In2MnCdF6 (Fm-3m), fixed In2MnZnF6 cell; PBEsol+DMFT; long-time d-shell moment in the paramagnet (maximum over sites): 4.879 Bohr magnetons; largest instantaneous d-shell moment m_inst: 4.891 Bohr magnetons
InNiSn (F-43m); DFT (LDA); volume: 18.7 Å³ per atom